formula, symmetry, case, theory, remark, result
HfO2, Pca21, "N on O's site next to Sr on Hf's site, charge +1, at a 3-fold site of O, C1 symmetry, local vibrational mode: the only one", HSE06 at r²SCAN's lattice, "its lab check passed, but had no case like this; the structure may be metastable in r2SCAN", wave number within the harmonic approximation 998 cm^-1
HfZrO4, Pc, "Ti on Hf's site next to Y on Zr's site, polar orthorhombic phase, Hf and Zr in alternate (001) planes, charge 0, spin 1/2, about C1 symmetry, nucleus: O with 2 Hf at 2.02 to 2.19 Å and 1 Zr at 2.16 Å, 4.96 Å from the atom with the most spin", DD-PBE0 on HSE06 geometries, "a lower, rearranged state exists", isotropic hyperfine interaction with the oxygen-17 nucleus -4.04 MHz; ¹⁷O anisotropic hfi parameter (A∥ − a)/2 -4.22 MHz; e²qQ/h for ¹⁷O 1.72 MHz; spin-up minus spin-down electron count in the atom's Voronoi cell 0.023 electrons
"TiF₃-NHTi(OH)₃ + H₃O⁺ acid hydrolysis reaction (aq, Ti–N cleavage, cluster model of oxidized Ti nitride surface)", -, "3 further explicit waters, etchant at 1 mol/L, hydrolysis", B3LYP-D4/C-PCM, "this method missed its lab check; the metal has fewer neighbors than in many solids, so may react far more easily than its film; the metal may hold too few waters; ωB97M-V's barriers on metals are below measured ones; forms with a further bridge, which can be much lower, were left out", Gibbs free energy at 25 °C of the upper point relative to the lower point (points taken from the ωB97M-V barrier) 31.0 kJ mol⁻¹
gaseous NbF3, -, name: niobium trifluoride, binary-encounter-Bethe (BEB) theory on Hartree-Fock orbitals with an ωB97M-V threshold, not checked against measurements; a ground state's spin is unsure, total electron-impact ionization cross section at 10 eV 0.0728 Å²; total electron-impact ionization cross section at 12 eV 0.276 Å²
single In adatom at a close-packed step of W(110), -, -, transition-state theory on r²SCAN+rVV10, this method missed its lab check on barriers; the slab's magnetism may be an artefact, rate constant k(25 °C) per path for descent of the step by hopping 6200 s⁻¹; rate constant k(100 °C) per path for descent of the step by hopping 330000 s⁻¹; rate constant k(250 °C) per path for descent of the step by hopping 3e+07 s⁻¹; rate constant k(400 °C) per path for descent of the step by hopping 3.7e+08 s⁻¹
reaction SiH3CH3* → CH3* + SiH3* on Si-terminated TaSi2(10-12) precovered with 7.9 CH3 per nm², -, 1.53 nm² cell, harmonic transition-state theory on optB88-vdW//rev-vdW-DF2, "the same calculation in rev-vdW-DF2 missed its lab check on clean surfaces' barriers; the surface itself rearranges; the layer rearranges into a lower form than its reference; an adsorbed state may be short-lived; the layer has a lower arrangement that the search missed; the barrier may be too high, as the path starts above the reactants' lowest state; counts from the reactant's rearranged layer; the top may be too high, as its layer is in a higher form than the reactant's; further bonds break past the saddle", log10 of the rate constant of the forward reaction in s⁻¹ at 200 °C -10.3; log10 of the rate constant of the forward reaction in s⁻¹ at 300 °C -6.3; log10 of the rate constant of the forward reaction in s⁻¹ at 400 °C -3.5
ligand redistribution SnH₃(CH₃)(g) + BH₃(g) → SnH₄(g) + BH₂CH₃(g), -, -, ωB97X-D3(BJ), -, interatomic distance R(B-C) of the newly created bond in the second product 1.56 angstrom; Mayer bond order (MBO) of the newly formed B–C bond in the second product 1.16; Hirshfeld charge at the B center of the second product 0.18 e
ferroelectric orthorhombic (Pca2_1) Hf₀.₅Zr₀.₅O₂(111) sandwiched between short-circuited Ir(111) electrodes, -, "6 cation planes thick, ordered alloy, fcc Ir strained to fit the film, abrupt single-domain model, polarization counted from cubic fluorite, with 1/2 O removed and 1/2 F added for each outermost cation at its top interface, polarized toward the top interface, planes counted from the interface that the polarization points away from", r²SCAN+rVV10, not checked against measurements, out-of-plane polar cation–anion displacement in cation layer 1 0.13 angstrom; out-of-plane polar cation–anion displacement in cation layer 2 0.18 angstrom; out-of-plane polar cation–anion displacement in cation layer 3 0.17 angstrom; out-of-plane polar cation–anion displacement in cation layer 4 0.17 angstrom; out-of-plane polar cation–anion displacement in cation layer 5 0.17 angstrom
second intermediate in the aqueous cleavage of the Ge-N bond of GeF3-NHGe(OH)3 (a cluster model of the oxidised surface of a nitride of Ge) by water, -, "3 further explicit waters, in pure water, associative path; at this point: adduct", ωB97M-V/SMD//B3LYP-D4, -, Ge(central)–N(leaving) Wiberg index 0.81; partial charge on the central Ge from IAO population analysis 1.81 e; q_IAO(leaving N) -1.09 e; Ge-O WBO (newly formed bond) 0.71
"S-for-anion substituted Pca21 ZrO₂, 1.56% of the anion sites", -, "stress-free, Zr32O63S cell", DFT-r2SCAN, -, "average low-frequency dielectric constant at constant strain 26.4; static dielectric tensor component ε11 at fixed strain, with 1 along the long axis a 22.6; clamped static relative permittivity along b 28.6; ε33^S (static, polar axis c) 28.0"
4H-SiC, P63mc, "B on C's site next to B on Si's site, 4H polytype, charge 0, on the C site with 4 Si at 1.89 Å and the Si site with 4 C at 1.89 to 1.90 Å", DFT-r2SCAN, -, average Bader charge of 3 C atoms 4.0 Å from the defect center -2.69 e
amorphous In-Ga oxide (In:Ga = 1:5), -, "Ga atom (bonded to 5 O; 2.32 Å from the defect) at an O vacancy holding one H (charge +1; as H on metal; the missing O was bonded to 4 Ga; nearest metals Ga at 1.9 Å, Ga at 2.2 Å, Ga at 2.3 Å, Ga at 2.5 Å and Ga at 3.3 Å)", HSE06 on r²SCAN geometries, such values missed their lab check; a learned potential made the glass, ⁷¹Ga quadrupolar coupling constant C_Q -16.8 MHz
decomposition of chemisorbed or physisorbed SiClCH3 to surface-bound SiCH3 and Cl on Si/Ti-terminated Ti5Si3(0001), -, -, optB88-vdW//rev-vdW-DF2, not checked against measurements; the program warned about an electronic state, reaction energy at infinite separation of the adsorbed species -1.06 eV
In₄NiCa, #63, -, LAK, not checked against measurements, "Sharvin conductance per unit area through the (111) plane 0.520 ×10¹⁵ S/m²; ⟨G/A⟩ in the ballistic limit, averaged over all plane normals 0.459 ×10¹⁵ S/m²"
reaction IrCl(CO)* → IrCl* + CO* on Si-terminated IrSi(011) (axes b < a < c) precovered with 2.5 Cl per nm², -, 1.57 nm² cell, rev-vdW-DF2, this method puts whole depositions too far uphill; an adsorbed state may be short-lived, reaction energy at infinite separation of the adsorbed species 0.50 eV
interstitial Ti in amorphous HfO₂, -, "charge 0, mean over cells' lowest sites", r²SCAN+rVV10 on r²SCAN geometries, not checked against measurements; a learned potential made the glass; an electronic state is unsure; the glass settled further in some cells, dissolution energy relative to bulk Ti 0.36 eV; solution energy with a gas-phase Ti atom as reference -4.52 eV
zinc-blende GaP, #216, "Mo_Ga, net spin 2 μB at charge +1 and 1 μB at charge 0", DFT-HSE06, such energies were too low in their lab check, "vertical photoluminescence energy for electron capture at charge +1 1.24 eV; E_opt (vertical), electron photoionization to the conduction band from charge 0 1.42 eV; vertical emission energy for radiative capture of a hole by the defect in charge state 0 0.84 eV; optical ionization energy (vertical) for hole detrapping from charge +1 1.02 eV"
the second intermediate in the aqueous cleavage of the Ge-O bond of Ge(OH)-OGeOH (a cluster model of GeO) by acid hydrolysis with H3O⁺, -, "3 further explicit waters, etchant at 1 mol/L, associative path; at this point: adduct", B3LYP-D4/C-PCM, -, Ge–O(leaving group) distance 2.045 angstrom
a-Al₂O₃/a-In₃GaZn₂O₈ stack, -, O atom (bonded to 1 N at 1.42 Å and 2 In at 2.17 to 2.23 Å; bonded to the added N; 6.9 Å into the amorphous In3GaZn2O8 from the other interface) at an O vacancy with added N (charge +4; spin moment 1 μB; 6.9 Å into the amorphous In3GaZn2O8 from the interface) in a stack, HSE06 ΔSCF, atoms' shifts narrowly missed their lab check; one small model of the interface; the mean of any spin-split line; includes a wider rearrangement of the stack; an unsure alignment; atoms move off their sites, O 1s core-level shift relative to the same atom in the defect-free structure 3.57 eV
H2 adsorbed on Si-terminated Mo3Si(110) precovered with 14.8 O per nm², -, 1.35 nm² cell, rev-vdW-DF2, this method missed its lab check on clean surfaces; the surface itself rearranges; the layer rearranges into a lower form than its reference, Ead (negative = bound) -0.07 eV
tetragonal polymorph of Hf₀.₅Zr₀.₅O₂ (P42/nmc) with titanium replacing 12.5% of the host cations, -, "clamped to the polar phase's (001) plane at 0% biaxial strain, in its own lowest orientation, one quasi-random Hf14Zr14Ti4O64 cell", r²SCAN+rVV10, "this method missed its lab check; the tetragonal cell is distorted, and is tetragonal only on average", "energy difference from the polar Pca2_1 film, E − E_film(Pca2_1) 25.9 meV per formula unit"
reaction Co(cyclo[CCHCHCHCH])(CO)2* → Co(CO)2* + cyclo[CCHCHCHCH]* on Co/Si-terminated CoSi2(110), -, -, harmonic transition-state theory on r²SCAN+rVV10//rev-vdW-DF2, the same calculation in rev-vdW-DF2 missed its lab check on barriers, "log10 of the rate constant of the forward reaction in s⁻¹ at 200 °C 4.9; log10 of the rate constant of the forward reaction in s⁻¹ at 300 °C 6.6; log10 of the rate constant of the forward reaction in s⁻¹ at 400 °C 7.7; lg(k_rev/s⁻¹) at 300 °C, site-normalised, unit coverages 7.0"
a 3-atom Sn cluster on bare RuO2(110), -, "lowest form found, unreacted with the surface", DFT-PBEsol, the same calculation in r2SCAN+rVV10 missed its lab check; the program warned about an electronic state; the slab's magnetism may be an artefact, mean adsorption energy per atom relative to free atoms (positive = exothermic) 4.02 eV
BN, #216, "(S_N–O_N) defect complex, charge +1, spin 1/2, about Cs symmetry, nucleus: B with 3 N at 1.53 to 1.54 Å and 1 S at 1.79 Å, 2.95 Å from the atom with the most spin, mean of 2 alike", DFT-HSE06, this charge is never the stable one; in a test radical the isotropic part was over 25% off the all-electron value, smallest-magnitude ¹¹B A-tensor principal component 4.49 MHz; intermediate-magnitude principal value of the ¹¹B hyperfine tensor 5.22 MHz; boron-11 HFC principal value (largest in magnitude) 9.86 MHz; core-polarization correction to the ¹¹B Fermi-contact hyperfine coupling -1.83 MHz